Computed values

1. AlEt3 adsorbed on α-cristobalite SiO2(101) with 4.9 F per nm², not dissociated, surface concentration 0.61E14 cm-2: rev-vdW-DF2//r2SCAN+rVV10 (remark: not checked against measurements; counts from the monomer, though the vapour can be largely dimers) adsorption energy, defined as E(adsorbate/surface) − E(surface) − E(free adsorbate) -0.56 eV
2. α-Al2O3(0001) (hydroxylated, bridging OH: 15.3 nm⁻²), band of the O-H stretch of OH bonded to two Al (the lower in wavenumber of 2 such; 3 modes per cell) at the reacting site before the step Ru(dmbd)(CO)3 → Ru(dmbd)(CO)2* + CO (dmbd = 2,3-dimethylbutadiene), A_cell = 1.4 nm²: r2SCAN+rVV10 (remark: not checked against measurements) IR intensity per cell with the field normal to the surface 23 km/mol
3. polar o-phase of ZrO2 (Pca2₁), (011) film, in-plane biaxial strain -1%, best (lowest) unconstrained path found for reversing P in 32 f.u.: r2SCAN+rVV10 (remark: not checked against measurements) polarisation switching barrier 31.8 meV per formula unit
4. Si on Ga's site with added H near the interface of Si3N4 on the polar faces of GaN, at a depth of 0.8 Å in GaN, measured from interface 1 between its Ga face (0001) and Si3N4: HISS (remark: one site in one model; shallow levels aren't counted; its depth differs with its charge) stable charge state q at EF = EV (GaN) 2 e, q(EF = E_CBM), GaN 0.00 e
5. amorphous GaZnO_x (Ga/Zn = 5/1), H atom (neighbours Ga at 1.70 Å (which has 4 O), Zn at 1.72 Å (4 O); nearest O at 2.45 and 2.52 Å) at an O vacancy with one H 2.4 Å away (charge -1; as H on metal; the missing O was bonded to 3 Ga; the metals nearest to the vacant site are Ga at 1.5 Å, Ga at 1.7 Å, Ga at 2.1 Å, Ga at 3.1 Å and Zn at 3.4 Å): LAK on r2SCAN geometries (remark: such values missed their lab check, which had only other elements; a learned potential made the glass; metals trap two of the electrons; the sign means little, as η is near 1) C_Q(²H) 0.045 MHz, electric field gradient asymmetry parameter 0.89
6. tetragonal SrTiO3 (I4/mcm), Mg on Ti's site, net spin 1 μB at charge -1 and 0 μB at charge -2: HISS (remark: one charge is never the lowest (negative U); depends on the cell's size; may include a distortion of the host itself; from an extrapolated curve; such values missed their lab check) relaxation energy in charge state -1, from the equilibrium geometry of charge state -2 1.34 eV, HR factor, q = -1, starting at the q = -2 geometry 34
7. ZrO2 (polar orthorhombic Pca2₁) doped with La on 6.25% of the cation sublattice and charge-balanced by vacancies on 1.56% of O sites, ε = +1% (biaxial), (001) film, Zr30La2O63 SQS supercell, uniform P reversal, spacer and polar layers trading places: r2SCAN+rVV10 V/N_cation at the transition state 35.17 Å^3, theoretical band gap (at the transition state) 4.0 eV
8. a regular Ge-Ge bond near the interface of GeO2 on Ge(001), 1.1 Å into the Ge from interface 1, total charge 0, reaction: Ge-Ge + HCl → Ge-Cl + H-Ge: RPBE + transition-state theory with a kT/h prefactor (remark: one path at one site in one model; may include a change elsewhere in the stack; an end point may not be fully relaxed; not checked against measurements) log10(kf/s⁻¹) with zero-point energy correction at 125 °C -7.5, log10(kf/s⁻¹) with zero-point energy correction at 400 °C 1.1
9. hexagonal La2O3 (P-3m1), Zn on La's site, charge +2, spin 3/2, about C3v symmetry, nucleus: O with 4 La at 2.29 to 2.47 Å, 4.93 Å from the atom with the most spin, mean of 3 alike: r2SCAN on HSE06 geometries (remark: a lower, rearranged state exists; the ground state is unsure; in a test radical the isotropic part was over 25% off the all-electron value) isotropic hyperfine interaction with the oxygen-17 nucleus -1.45 MHz, ¹⁷O anisotropic hfi parameter (A∥ − a)/2 -1.66 MHz
10. hydroxylated β-Ga2O3(010), with 5.8 terminal OH and 5.8 bridging OH per nm², reaction O-GaEt2* + O3 → O-GaEt(CH2CH2-OOOH)* (oxidant's insertion; following O-H* + GaEt3 → O-GaEt2* + C2H6; the grafted Ga is bonded to one O and one OH of the surface), 1.37 nm² cell: ωB97M-V//r2SCAN+rVV10 (remark: not checked against measurements; an electron probably moves on adsorption; the surface has already gained unpaired spins) adsorption energy before reaction (negative if bound) -1.25 eV
11. a Si vacancy near the interface of HfO2 on Si(001), 0.3 Å into the Si from interface 2, the lower (001) face of Si against HfO2, at a site bonded to 2 O + 2 Si: HSE06 (remark: one site in one model; includes a wider rearrangement of the stack; this method missed its lab check) thermodynamic transition level ε(+2/0) relative to the Si valence band maximum 0.17 eV, separation of the Si conduction-band bottom from the +2/0 charge-state transition level, E_CBM − ε 0.95 eV, ε(+2/0) − E_VBM, a-HfO2 3.04 eV, energy from the +2/0 transition level up to the amorphous HfO2 CBM 2.52 eV
12. vapor-phase ligand metathesis of MoI4 with SiH2Cl2 giving MoHI3 and SiHCl2I: transition-state theory with Eckart tunneling on PBE0-D3(BJ)//ωB97X-D3(BJ) (ωB97X-V for some structures) (remark: not checked against measurements) common logarithm of the high-pressure limiting rate coefficient in cm³ molecule⁻¹ s⁻¹ at 100 °C -25.2, common logarithm of the high-pressure limiting rate coefficient in cm³ molecule⁻¹ s⁻¹ at 200 °C -23.0, common logarithm of the high-pressure limiting rate coefficient in cm³ molecule⁻¹ s⁻¹ at 300 °C -21.5, common logarithm of the high-pressure limiting rate coefficient in cm³ molecule⁻¹ s⁻¹ at 400 °C -20.5